According to transition-state theory on r2SCAN+rVV10, the reaction Ru(EtCp)(NC4H4) → C11H12NRu* + H* (by C-H scission, on the surface's metal atoms; Ru(EtCp)(NC4H4) = (ethylcyclopentadienyl)(pyrrolyl)ruthenium) at a full inhibitor layer of acetic acid (bound by AcOH → C2H3O2* + ½ H2; 5.6 per nm²), less one molecule per cell, on clean (100) surface of TiN (surface cell area 1.78 nm², p = 10 Pa) (remark: not checked against measurements; from a constrained structure, not a true saddle; its electronic state is in doubt; with estimated vibrations) has a Arrhenius activation energy of the reaction from the adsorbed state (250 °C) of 1.69 eV, a log10 of the prefactor of the reaction from the adsorbed state in s⁻¹ (250 °C) of 13.1 and a log10 of the rate constant of the reaction from the adsorbed state in s⁻¹ (250 °C) of -3.2.
According to ωB97M-V//r2SCAN+rVV10, tricarbonyl(trimethylenemethane)ruthenium adsorbed on a full inhibitor layer of phenylphosphonic acid (bound by PhPO3H2 + OH* → PC6H6O3* + H2O; 3.4 per nm²), less one molecule per cell, on amorphous SiO2 with 4.1 OH per nm² (1.45 nm² cell) (remark: not checked against measurements; one patch of a glass that a learned potential made; the slab has a lower form) has a molecular adsorption energy (negative if bound) of -0.88 eV.